First-principles data

[r2SCAN] rhombohedral ordered SnS₀.₄Se₀.₆ in R3̄m, with the lattice vectors of Pb₅S₂Se₃: computed energy gap = 0.00 eV
[rVV10] rhombohedral SnTiPtSe₆ in R3: computed energy gap = 0.00 eV
[PBEsol] rhombohedral ordered Cd₀.₂₅Hg₀.₂₅Zn₀.₅S in R3m: computed energy gap = 0.60 eV
[HSE06] tetragonal ordered Mg₀.₅Hg₀.₅BeTe₂ in P4̄2m: computed energy gap = 1.60 eV
[HSE06] hexagonal RbSrCO₃F in P6̄m2, (101̄0) plane strained biaxially by +2%, remaining dimensions unchanged: computed energy gap = 5.82 eV
[PBEsol+SOC] tetragonal NiCu₂Pt in P4/mmm: computed energy gap = 0.00 eV
[vdW-DF3-opt2] orthorhombic ordered Zn₀.₅Hg₀.₅S in Pmn2₁: computed energy gap = 0.57 eV
[HSE06] kesterite Cu₂ZnSnSe₄, (100) plane strained biaxially by +1%, remaining dimensions unchanged: computed energy gap = 0.87 eV [measured: unstrained Cu2ZnSnSe4 (I-4): band gap = 1.0 eV (direct)]
[r2SCAN] cubic MgLuYAl in F4̄3m: computed energy gap = 0.00 eV
[optB88-vdW] orthorhombic SbO₂At in Cmcm, -2% biaxial strain parallel to (001) (remark: doubtful: it relaxed to a cell whose proportions differ from the given one's by over 8%): computed energy gap = 0.00 eV
[vdW-DF2] tetragonal MgAg₂GeS₄ in I4̄2m: computed energy gap = 0.38 eV
[HSE06] tetragonal ZrAu₄Zn₃ in P4/mmm: computed energy gap = 0.00 eV
[revM11] Na2CaHfTe4 in P2/m, at 6 GPa: computed energy gap = 4.91 eV
[PBEsol] trigonal YSc₂In₃N₆ in P3m1: computed energy gap = 1.12 eV
[r2SCAN] trigonal ordered BaAl₀.₅In₁.₅O₄ in P3: computed energy gap = 2.23 eV
[r2SCAN+rVV10] cubic Pt₇Ni in Fm3̄m, (001) plane strained biaxially by +2%, remaining dimensions unchanged: computed energy gap = 0.00 eV
[r2SCAN] chalcopyrite AgInTe₂: computed energy gap = 0.53 eV [measured: band gap = 0.95 eV (chalcopyrite, thermal gap at 0 K)]
[HSE12s] HfNbCSi in Pmn21: computed energy gap = 0.00 eV
[HSE06] orthorhombic MnCoPtNi in Pmmm: computed energy gap = 0.00 eV
[LDA] tetragonal Ti₃Au in I4/mmm: computed energy gap = 0.00 eV [measured: Ti3Au (A15, Pm-3n): band gap = 0 eV (a metal, no gap)]
[WC] rock salt ScN, under uniaxial strain of +4.5% in the [111] direction, other dimensions fixed: computed energy gap = 0.00 eV [measured: unstrained ScN (Fm-3m): band gap = 0.9 eV]
[r2SCAN] monoclinic La₂Hf₂O₇ in C2/m, with the lattice vectors of La₂Ti₂O₇ (remark: doubtful: two programs disagree under PBEsol): computed energy gap = 4.30 eV [measured: La2Hf2O7 (amorphous): optical gap = 5.43 eV (film, indirect, annealed at 850 C, transmittance Tauc plot)]
[r2SCAN] SrC6 in R-3m: computed energy gap = 0.00 eV [measured: SrC6 (P63/mmc): band gap = 0 eV (a metal, no gap)]
[HSE06] MgHf4InN2 in P-6m2: computed energy gap = 0.00 eV